DFT results

Calculations on Nb3TeI7 (P63mc) with r2SCAN+rVV10 yield an average Bader charge of Nb of 1.24 e, an average Bader charge of Te of -0.51 e and an average Bader charge of I of -0.46 e. With r2SCAN+rVV10, we obtain for C6H16Cl2N2 (P2_1/c) an average Bader charge of C of 0.11 e, an average Bader charge of H of 0.20 e, an average Bader charge of N of -1.16 e and an average Bader charge of Cl of -0.76 e. Calculations on ordered K0.5Na0.5PbF3 (P2_1/c) with r²SCAN yield an average Bader charge of K of 0.88 e, an average Bader charge of Na of 0.90 e, an average Bader charge of Pb of 1.56 e and an average Bader charge of F of -0.82 e. Calculations on the Ta-V-Mo compound TaV5Mo4 (P4/mmm) with r²SCAN yield an average Bader charge of Ta of -0.19 e, an average Bader charge of V of 0.57 e and an average Bader charge of Mo of -0.66 e. With r2SCAN+U+rVV10, we obtain for the cesium strontium cobalt bromide CsSrCo2Br8 (P-1) an average Bader charge of Cs of 0.87 e, an average Bader charge of Sr of 1.61 e, an average Bader charge of Co of 1.10 e and an average Bader charge of Br of -0.58 e. Calculations on the rubidium calcium manganese iodide RbCaMnI5 (C2/c) with r2SCAN+U+rVV10 yield an average Bader charge of Rb of 0.85 e, an average Bader charge of Ca of 1.53 e, an average Bader charge of Mn of 1.18 e and an average Bader charge of I of -0.71 e. With r2SCAN+rVV10, we obtain for Ra6S5Te (C2/m) an average Bader charge of Ra of 1.48 e, an average Bader charge of Te of -1.41 e and an average Bader charge of S of -1.50 e. Calculations on the cesium lanthanum copper sulfide Cs2La4Cu4S9 (C2/m) with r2SCAN+rVV10 yield an average Bader charge of Cs of 0.80 e, an average Bader charge of La of 1.86 e, an average Bader charge of Cu of 0.44 e and an average Bader charge of S of -1.20 e. With r²SCAN, we obtain for MnGa2S4 (I-4) an average Bader charge of Mn of 1.24 e, an average Bader charge of Ga of 1.32 e and an average Bader charge of S of -0.97 e. Calculations on K3Y2CrSe6 (C2/m) with r2SCAN+rVV10 yield an average Bader charge of K of 0.79 e, an average Bader charge of Y of 1.96 e, an average Bader charge of Cr of 1.32 e and an average Bader charge of Se of -1.27 e. Calculations on the Hf-Pt-Zn compound HfPt9Zn2 (P4/mmm) with r²SCAN yield an average Bader charge of Hf of 2.00 e, an average Bader charge of Pt of -0.40 e and an average Bader charge of Zn of 0.78 e. With r²SCAN, we obtain for the aluminum silicide Al12Si (Im-3) an average Bader charge of Al of 0.21 e and an average Bader charge of Si of -2.51 e. Calculations on the Tb-Pt-Al compound TbPtAl (Pnma) with r²SCAN yield an average Bader charge of Tb of 1.57 e, an average Bader charge of Pt of -3.06 e and an average Bader charge of Al of 1.49 e. With r2SCAN+U, we obtain for Mn2O14P4Si (C2/c) an average Bader charge of Mn of 1.63 e, an average Bader charge of Si of 3.38 e, an average Bader charge of P of 3.90 e and an average Bader charge of O of -1.59 e. With r2SCAN+rVV10, we obtain for the francium rubidium iodide FrRb4I5 (R-3m) an average Bader charge of Fr of 0.81 e, an average Bader charge of Rb of 0.82 e and an average Bader charge of I of -0.82 e. Calculations on MgRh7 (Fm-3m) with r²SCAN yield an average Bader charge of Mg of 1.63 e and an average Bader charge of Rh of -0.23 e. With r²SCAN, we obtain for the Cu-Au-Zn compound Cu2Au6Zn (C2/m) an average Bader charge of Cu of 0.38 e, an average Bader charge of Au of -0.24 e and an average Bader charge of Zn of 0.66 e. With r2SCAN+rVV10, we obtain for the thallium gold tin sulfide TlAuSnS3 (P2_1/m) an average Bader charge of Tl of 0.65 e, an average Bader charge of Au of 0.08 e, an average Bader charge of Sn of 1.67 e and an average Bader charge of S of -0.80 e. With r2SCAN+rVV10, we obtain for Sc4SbTe3 (I4/mmm) an average Bader charge of Sc of 1.53 e, an average Bader charge of Sb of -1.76 e and an average Bader charge of Te of -1.46 e. With r²SCAN, we obtain for the magnesium cobalt silicide MgCo4Si6 (I-42m) an average Bader charge of Mg of 1.64 e, an average Bader charge of Co of -1.00 e and an average Bader charge of Si of 0.39 e. With r²SCAN, we obtain for the hafnium zinc nitride Hf6Zn6N (Fd-3m) an average Bader charge of Hf of 0.99 e, an average Bader charge of Zn of -0.67 e and an average Bader charge of N of -1.95 e. With r²SCAN, we obtain for Sr3Al2VO9 (P-3m1) an average Bader charge of Sr of 1.62 e, an average Bader charge of Al of 2.60 e, an average Bader charge of V of 2.37 e and an average Bader charge of O of -1.38 e. With r²SCAN, we obtain for Cs4Nb3O17Si4 (C2/m) an average Bader charge of Cs of 0.88 e, an average Bader charge of Nb of 2.83 e, an average Bader charge of Si of 3.32 e and an average Bader charge of O of -1.49 e. Calculations on MgMoNi14 (P4/mmm) with r²SCAN yield an average Bader charge of Mg of 1.60 e, an average Bader charge of Mo of 0.72 e and an average Bader charge of Ni of -0.17 e. Calculations on Sc8NiCu2 (C2/m) with r²SCAN yield an average Bader charge of Sc of 1.16 e, an average Bader charge of Ni of -3.36 e and an average Bader charge of Cu of -2.96 e. Calculations on the rubidium cerium plutonium telluride Rb3Ce2PuTe6 (C2/m) with r2SCAN+rVV10 yield an average Bader charge of Rb of 0.78 e, an average Bader charge of Ce of 1.72 e, an average Bader charge of Pu of 1.64 e and an average Bader charge of Te of -1.24 e. Calculations on Y2WRu5B2 (P4/mbm) with r²SCAN yield an average Bader charge of Y of 1.62 e, an average Bader charge of W of 0.62 e, an average Bader charge of Ru of -0.61 e and an average Bader charge of B of -0.40 e. Calculations on the La-Mg-Ag-In compound LaMgAg2In2 (P-3m1) with r²SCAN yield an average Bader charge of La of 1.46 e, an average Bader charge of Mg of 1.53 e, an average Bader charge of Ag of -0.99 e and an average Bader charge of In of -0.50 e. With r²SCAN, we obtain for PdCu5 (C2/m) an average Bader charge of Pd of -0.41 e and an average Bader charge of Cu of 0.08 e. With r²SCAN, we obtain for the Lu-Pt-Cu compound LuPt2Cu3 (R3m) an average Bader charge of Lu of 1.77 e, an average Bader charge of Pt of -0.92 e and an average Bader charge of Cu of 0.02 e. With r2SCAN+rVV10, we obtain for the cesium gold sulfide CsAuS (Cmcm) an average Bader charge of Cs of 0.81 e, an average Bader charge of Au of -0.06 e and an average Bader charge of S of -0.75 e. With r²SCAN, we obtain for the Pd-Cu-Au compound Pd6Cu2Au (Fmmm) an average Bader charge of Pd of -0.06 e, an average Bader charge of Cu of 0.31 e and an average Bader charge of Au of -0.24 e.